orthorhombic HgAuAgP$_2$ (space group Cmcm, #63) by HSE → calculated band gap E$_g$ 0.00 eV
orthorhombic silver sulfate (space group Fddd, #70) by DFT-LDA → enthalpy of formation -1.06 eV atom⁻¹; vs measured: formation enthalpy = -170.5 kcal/mol (II, 298 K)
trigonal Mn$_5$As$_2$Te$_2$ (space group P$\bar{3}$m1, #164) by HSE → calculated band gap E$_g$ 0.90 eV
rhombohedral CrLi$_2$O$_3$ (space group R$\bar{3}$c, #167) by r²SCAN+U → volumetric mass density 4.03 g/cc, energy above the convex hull of competing phases 141 meV per atom, total density of states (TDOS) at E$_F$ 0.27 per eV per atom
monoclinic Li$_2$MgC$_2$O$_6$ (space group C2, #5) by PBE0 → magnetic moment per atom 0.00 μB/atom
hexagonal ZnCsP (space group P6$_3$/mmc, #194) by GGA-PBE → magnetic moment per atom 0.00 μB/atom
tetragonal TiSrNa$_2$O$_4$ (space group I$\bar{4}$2m, #121) by r²SCAN → enthalpy of formation -2.71 eV atom⁻¹
orthorhombic SnGdGe (space group Cmcm, #63) by r²SCAN → magnetic moment per atom 0.00 μB/atom